Simulation summary

HfO$_{2}$ in the polar orthorhombic Pca2_1 structure with Al replacing 3.12% and Y replacing 3.12% of the cations, charge-balanced by vacancies on 1.56% of the O sites, unstressed, one Hf$_{30}$AlYO$_{63}$ SQS, +P to −P along the lowest unconstrained path located, 32 f.u. switched / r2SCAN+rVV10 (remark: not checked against measurements) / ferroelectric switching barrier 44.9 meV per formula unit
4H-carborundum, Y dopant on a Si site, -1 charged defect on a quasi-cubic Si site of the 4H lattice / r2SCAN + T-matrix (remark: not checked against measurements; the defect's scattering is probably a little low; a charged defect's resonance can depend on the cell's size) / lowest frequency of resonant phonon scattering, identified from phase shifts, sharp or broad 4.0 THz
thermal ALD cycle Rh(CH$_{2}$CHCH$_{2}$)$_{3}$ → purge → AlI$_{3}$ → purge → H$_{2}$ → purge for RhAl on the Al/Rh-terminated (110) surface of RhAl, doses: 10 Pa for 2 s then 100 Pa for 10 s then 100 Pa for 10 s, with 5 s purges / a mean-field microkinetic model on optB88-vdW//rev-vdW-DF2 (worse than guessing on published processes) (remark: this model missed its lab check; the window may not be saturated; the model has no sink for the precursor's carbon, so any that stays limits growth; the window has gaps) / bottom of the ALD process temperature window, scan of 50–400 °C 125 °C
interstitial carbon near the 4H-SiC(1$\bar{1}$00)/SiO$_{2}$ interface, host: amorphous SiO$_{2}$, depth from interface 2: 1.0 Å, coordination at charge +2: 1 C + 3 Si, at charge -2: 1 C + 2 Si / HSE06 hybrid DFT (remark: one site in one model; one charge is only metastable; includes a wider rearrangement of the stack; the defect moves or rebonds away from this site; not converged with the cell's size; its depth differs with its charge; this method missed its lab check) / thermodynamic transition level ε(0/-2) relative to the 4H-SiC valence band maximum 3.86 eV / energy of the 4H-SiC CBM above the 0/-2 transition level -0.73 eV / (0/-2) charge transition level above the VBM of amorphous SiO$_{2}$ 6.34 eV / depth of the (0/-2) defect level below the conduction band edge of amorphous SiO$_{2}$ 1.14 eV
amorphous In-Ga-Zn oxide (In:Ga:Zn = 3:1:1), Ga atom (bonded to 5 O; 3.46 Å from the defect) at interstitial H (charge -1; as H on metal; nearest metals In at 1.8 Å, In at 2.0 Å, Ga at 3.2 Å, Zn at 3.3 Å and Ga at 3.5 Å) / LAK on r2SCAN geometries (remark: such values missed their lab check; a learned potential made the glass; usually not the lowest form at this charge; the sign means little, as η is near 1) / ⁷¹Ga NMR quadrupolar coupling parameter C_Q -13.5 MHz
vapor-phase ligand metathesis of SiHF$_{3}$ with AlH$_{3}$ giving SiH$_{2}$F$_{2}$ and AlH$_{2}$F / PW6B95-D3(BJ)//ωB97X-D3(BJ) (remark: not checked against measurements) / enthalpic barrier at 298 K from infinitely separated reactants along the singlet reaction path -8.5 kJ/mol
an extra Pd atom in hydrogenated amorphous silicon carbonitride (SiCN:H) with 39% H, charge +1, Fermi level at mid-gap, mean over cells' lowest sites / PBEsol on r2SCAN geometries (remark: not checked against measurements; the glass is a bond-switching model) / dissolution energy relative to bulk Pd 2.51 eV / solution energy referenced to the isolated Pd atom -1.94 eV
Rh(111) (clean), band of the antisymmetric In-C stretch of CH3 bonded to In (one mode per cell) at the reacting site after the step InMe3 → InMe2* + Me*, 1.0 nm² surface cell / r2SCAN+rVV10 (remark: such values missed their lab check in r2SCAN+rVV10; the product may have lower forms) / harmonic frequency 473 cm⁻¹ / harmonic wavenumber ν̃ of the deuterated analogue (D instead of H) 435 cm⁻¹
Mo(110) (clean), gain peak (mostly the scissor of CH2 bonded to C and two Mo) in the infrared difference spectrum (after less before, reacting groups only, field normal to the surface, 20 cm-1 line width) of the step Et* → CH2=CH2* + H* (earlier: Et is adsorbed alone), 1.1 nm² surface cell / r2SCAN+rVV10 (remark: not checked against measurements; the product may have lower forms) / IR band strength gained per cell, quoted for a single line with the same peak height 2.0 km/mol
amorphous SiO$_{2}$ presenting 1.4 free OH per nm², reaction Si(acac)* + Hacac(g) → Si(acac)2* + H* (on O) at a top Si atom (originally bonded to 4 O), 1.45 nm² supercell / HSE06-D3(BJ)//r2SCAN+rVV10 (remark: not checked against measurements; a state may be metastable; another Si also takes a fifth neighbour, which the equation doesn't show; crowded by its periodic images; one patch of a glass that a learned potential made; the site is in a strained three-membered ring; the surface is metastable, as it has a lower form) / reaction energy of the ligand's uptake -0.62 eV
reduced-density amorphous InGaZnO$_{4}$ (ρ = 5.53 g cm⁻³), O atom (bonded to 1 In, 1 Ga and 1 Zn; 2.77 Å from the defect) at an O vacancy with one H 3.2 Å away (charge -1; as H on metal; the missing O was bonded to 3 In and 1 Ga; the metals nearest to the vacant site are Zn at 1.4 Å, In at 1.8 Å, In at 2.3 Å, Ga at 3.0 Å and Ga at 3.5 Å) / r2SCAN meta-GGA (remark: not checked against measurements; a learned potential made the glass; metals trap two of the electrons, and in HSE06 such forms are almost never as stable as charge +1; includes a lasting rearrangement of the glass; without the cell's charged background, about 0.2 eV higher per unit of positive charge; with the core hole its sign may differ) / initial-state O 1s binding energy relative to the average for oxygen in the defect-free film -0.43 eV / defect-induced initial-state shift in the O 1s binding energy of the same atom 0.10 eV
gas-phase dissociative ionization e⁻ + Pt(OH)(dmap) → Pt(OH)⁺ + dmap + 2 e⁻, dmap: 1-dimethylamino-2-propoxo / B2GP-PLYP-D3(BJ)//ωB97X-D3(BJ) (remark: not checked against measurements) / thermochemical reaction threshold ΔE(0 K) 13.66 eV
Ta-for-Al substitution at the Σ5 (310)[001] symmetric tilt grain boundary in IrAl of CsCl type, solute coverage of one atom per 0.85 nm² / r2SCAN meta-GGA (remark: not checked against measurements) / min E$_{seg}$ vs. substitutional solute in bulk IrAl (E$_{seg}$ < 0: segregation favored) -1.69 eV
single-layer α-In$_{2}$Se$_{3}$-structured GaInSe$_{3}$ with atomic planes Se/Ga/Se/In/Se from the bottom up, relaxed from polar initial positions, fourfold metal on the lower side, sixfold on the upper / r2SCAN meta-GGA (remark: not checked against measurements) / lattice constant a 3.938 Å / thickness from atomic positions (z$_{max}$ − z$_{min}$) 6.46 Å / middle anion height relative to the mean metal height, up positive 0.301 Å / out-of-plane 2D polarization (positive upward) -12.18 pC/m / ΔV (vacuum above minus vacuum below) -1.375 V
gas-phase dissociation LaCp2(SH)⁺ → LaCp(SH) + Cp⁺ / ωB97M-V//ωB97X-D3(BJ) (remark: not checked against measurements) / ΔE$_{diss}$(0 K) 5.08 eV
amorphous WO3, one N2 molecule / transition-state theory on PBE0-D3(BJ) on r2SCAN+rVV10 geometries (remark: not checked against measurements; a learned potential made the glass; its cells are open ones, with large voids; uncertain by an order of magnitude or more; a real film may be far more permeable; in some cells the gas only turns or shifts at the saddle, or a lower path may be missing, or the top is approximate, as no saddle converged, or what the saddle joins is unconfirmed, or the barrier is only a lower bound for its path) / log10 permeability in mol/(m s Pa) at 25 °C (dilute-gas limit, median of 3 cells) -10.4 / log10 permeability in mol/(m s Pa) at 200 °C (dilute-gas limit, median of 3 cells) -11.3 / log10 permeability in mol/(m s Pa) at 400 °C (dilute-gas limit, median of 3 cells) -11.6
a single Pt adatom on Ta(110) under 1.5% of biaxial tension / r2SCAN+rVV10 (remark: not checked against measurements) / hopping barrier along the easiest diffusion direction 0.685 eV
interstitial O near the interface of monoclinic HfO2(001) on amorphous SiO2, 6.3 Å into the monoclinic HfO2 from interface 1, bonded to 3 Hf + 1 O at charge +2, bonded to 3 Hf at charge -2 / TASK (remark: one site in one model; a metastable level in HSE06; the same calculation in HSE06 missed its lab check) / +2/+1 transition energy with respect to the valence-band top of monoclinic HfO$_{2}$ 0.81 eV / +1/0 transition energy with respect to the valence-band top of monoclinic HfO$_{2}$ 0.39 eV / 0/-1 transition energy with respect to the valence-band top of monoclinic HfO$_{2}$ 1.82 eV
gaseous Y(SiH3)Cl2, name: dichloro(silyl)yttrium / binary-encounter-Bethe (BEB) theory on G0W0 levels//ωB97X-D3(BJ) (remark: not checked against measurements) / peak electron-impact total ionization cross section (TICS) 16.6 Å² / peak position of the electron-impact ionization cross section 62 eV
amorphous indium gallium oxide with an atomic In:Ga ratio of 2:1, O atom (bonded to 3 Ga; 2.50 Å from the defect) at an O vacancy holding two H (charge +2; as one H on metal and a hydroxyl; the missing O was bonded to 2 In and 2 Ga; nearest metals Ga at 1.8 Å, Ga at 1.9 Å, In at 2.7 Å, In at 3.2 Å and Ga at 3.5 Å) / r2SCAN meta-GGA (remark: such values missed their lab check; a learned potential made the glass; includes a lasting rearrangement of the glass) / ¹⁷O quadrupolar coupling constant C_Q 4.80 MHz / electric-field-gradient (EFG) asymmetry η 0.45
β-Si3N4(0001) with 6.0 NH2 and 6.0 NH per nm², band of the Hf-N stretch of N bonded to two C and Hf (mixed with the skeletal bend at N bonded to two C and Hf; one mode per cell) at the reacting site after the step N-Hf(NH2)(NMe2)2* + NH3 → N-Hf(NH2)2(NMe2)* + HNMe2 (earlier: Hf(NMe2)4 binds at N-H and loses NMe2 as HNMe2, then NH3 replaces the grafted group's NMe2 with NH2, releasing HNMe2), 1.5 nm² cell / GGA-PBEsol (remark: not checked against measurements; another conformer than in r2SCAN+rVV10; the product may have lower forms; less sure, as it couples to atoms that were held) / surface-normal component of the infrared intensity per cell 0.4 km/mol
amorphous Ni$_{50}$Ta$_{50}$ with one Ta atom replaced by Nb, averaged over the different sites / RPBE on r2SCAN geometries (remark: not checked against measurements; a learned potential made the glass; only 2 sites gave a value) / substitutional formation energy referenced to bulk Nb and bulk Ta 0.02 eV
cuprite dicopper oxide, Mg-Mg pair (Mg$_{Cu}$–Mg$_{Cu}$), charge +2, atom: Mg with 4 O at 2.00 to 2.03 Å, part of the defect / r2SCAN meta-GGA / ground-state partial charge on magnesium from Bader analysis 1.67 e
Si_Zn-doped Zn$_{2}$SnO$_{4}$ (P$_{4122}$) at 6.25% site fraction, 1.5×10²¹ Si/cm³, periodically repeated neutral dopants, site with 4 O neighbors and point symmetry 2, r2SCAN lattice constants of the pristine host, no SOC / TASK on r2SCAN geometries (remark: not checked against measurements; another form is close in energy, and other methods may prefer it) / height of the Fermi level above the conduction band bottom for rigid-band doping of the pure crystal to the same free-electron density 1.801 eV / rigid-band density of states at the Fermi level of the undoped host at the same electron concentration 3.8e+21 per eV per cm³